DFT results

r²SCAN predicts that As_O in beta-Ga2O3 (O site type: 4 × Ga at mean 2.01 Å, spin polarization 0 μB at q = +5 and 1 μB at q = +4) (remark: it has rearranged away from the named sites; the same atoms are lower as another defect; one charge is never the lowest (negative U); an unsure charge correction) has a generalised configuration coordinate offset ΔQ between the +5 and +4 charge states of 3.89 amu^½ Å and a peak atomic displacement for the +5/+4 charge-state pair of 0.26 Å.